First-principles data

r²SCAN+rVV10//rev-vdW-DF2 run on reaction Ti(N(CH3)2)3* → Ti(N(CH3)2)2* + N(CH3)2* on Al-terminated γ-TiAl(110) (remark: this method puts whole depositions too far uphill; the energy of spin polarization is rev-vdW-DF2's; the slab's lower magnetic state isn't used) finished: ΔEr (each adsorbed species calculated separately) = 0.09 eV
r²SCAN+rVV10 run on methylated a-SiO2 (SiOCH model) with 2.8 Si-CH3 and 1.4 OH per nm², reaction Ru(C6H6)(chd) → Ru(C6H6)* + chd (with further changes of bonds; Ru(C6H6)(chd) = (benzene)(1,3-cyclohexadiene)ruthenium), 1.45 nm² supercell (remark: not checked against measurements; one patch of a glass that a learned potential made; other bonds change too; the slab may have a lower form) finished: E(separated products) − E(separated reactants) = 1.40 eV
RPBE//rev-vdW-DF2 run on PF3(a) → PF2(a) + F(a) on the Mo(110) facet (remark: not checked against measurements) finished: ΔEr (each adsorbed species calculated separately) = -0.94 eV
r²SCAN on r²SCAN+rVV10 geometries run on H-free a-SiO_xC_y with 9 at.% C (cell composition Si42C10O64), reaction Si-C + HF → Si-F + H-C of one molecule with one Si-C bond, local geometry of one 2.05 Å bond selected for an energetically low transition state: target Si linked to 2 O and 2 C, outgoing C to 4 Si with back bonds at 100°, 101° and 113° to the reacting bond (remark: the same calculation in r2SCAN+rVV10 missed its lab check on reaction energies; the glass is a bond-switching model) finished: product-state energy with the free molecule plus empty glass as the zero of energy (negative = more stable) = -1.35 eV